Computed values

Q: What does HSE06 with spin-orbit coupling give for α-BiB<sub>3</sub>O<sub>6</sub>?
A: The excess of the least direct gap over the band gap with spin-orbit coupling in HSE06 is 0.14 eV and the valley splitting of the valence edge in HSE06 is 64 meV.

Task: estimate the HSE06 with spin-orbit coupling result for orthorhombic ZnMoTeO<sub>6</sub> (space group P2<sub>1</sub>2<sub>1</sub>2).
Answer: excess of the least direct gap over the band gap with spin-orbit coupling in HSE06 0.17 eV and valley splitting of the valence edge in HSE06 0.000 meV

Task: estimate the HSE06 with spin-orbit coupling result for monoclinic Bi<sub>2</sub>BrF<sub>5</sub> (space group Pm).
Answer: excess of the least direct gap over the band gap with spin-orbit coupling in HSE06 0.10 eV and valley splitting of the valence edge in HSE06 226 meV

Q: What does HSE06 with spin-orbit coupling give for rhombohedral RbTaO<sub>3</sub> (space group R3m)?
A: The excess of the least direct gap over the band gap with spin-orbit coupling in HSE06 is 0.58 eV and the valley splitting of the valence edge in HSE06 is 0.000 meV.

Task: estimate the HSE06 with spin-orbit coupling result for tetragonal RbZn<sub>4</sub>AsP<sub>2</sub> (space group P4/mmm).
Answer: excess of the least direct gap over the band gap with spin-orbit coupling in HSE06 0.00 eV and valley splitting of the valence edge in HSE06 0.000 meV

Q: What does HSE06 with spin-orbit coupling give for Li(NH3)I (space group Cmc21)?
A: The excess of the least direct gap over the band gap with spin-orbit coupling in HSE06 is 0.00 eV, the overall share of the valence edge's spins on one axis in HSE06 is 100 % and the valley splitting of the valence edge in HSE06 is 0.000 meV.

Task: estimate the HSE06 with spin-orbit coupling result for trigonal AgPbSeI (space group P3m1).
Answer: excess of the least direct gap over the band gap with spin-orbit coupling in HSE06 0.05 eV and valley splitting of the valence edge in HSE06 0.000 meV

Task: estimate the HSE06 with spin-orbit coupling result for Bi2TeSe2 (space group R3m).
Answer: excess of the least direct gap over the band gap with spin-orbit coupling in HSE06 0.04 eV and valley splitting of the valence edge in HSE06 0.000 meV

Q: What does HSE06 with spin-orbit coupling give for LuPaO4 (space group P4/mmm)?
A: The excess of the least direct gap over the band gap with spin-orbit coupling in HSE06 is 0.25 eV.

Q: What does HSE06 with spin-orbit coupling give for monoclinic InSeCl (space group Cm)?
A: The excess of the least direct gap over the band gap with spin-orbit coupling in HSE06 is 0.05 eV and the valley splitting of the valence edge in HSE06 is 46 meV.